DFT results

crystal & symmetry & system & functional & remark & result \\
\hline
Y3SnC & Pm-3m & In substituting for Sn, 1 in 8 & LDA & doubtful: it includes the strain energy of another functional's geometry & substitutional energy 0.5 eV \\
Ti-Co-Al compound TiCoAl & P6$_{3}$/mmc, No. 194 & Zn-on-Al substitution (site 1 of 2), 1/12 substitution & LDA & doubtful: the average over energy may be far from the value at the Fermi level itself, and can even change the other way & average DOS within approximately ±0.4 eV of the Fermi level 0.427 states/eV per atom \\